When ScLiO2 [R-3m, no. 166] is calculated with HSE06+BSE, the binding energy E_bind of the lowest momentum-direct exciton is 0.601 eV, the first bright exciton energy EX is 4.793 eV and the 589 nm refractive index with excitonic contributions included is 1.965.
We ran HSE06+BSE on ordered Mg0.8Zn0.2O [Immm, no. 71] and found that its binding energy E_bind of the lowest momentum-direct exciton is 0.503 eV and its 589 nm refractive index with excitonic contributions included is 1.871.
When magnesium metavanadate [C2/m, no. 12] is calculated with HSE06+BSE, the binding energy E_bind of the lowest momentum-direct exciton is 1.751 eV and the first bright exciton energy EX is 2.551 eV.
We ran G0W0+BSE on SrH2CdO2Cl2 [P3m1, no. 156] and found that its binding energy E_bind of the lowest momentum-direct exciton is 0.970 eV, its first bright exciton energy EX is 4.941 eV and its 589 nm refractive index with excitonic contributions included is 1.768.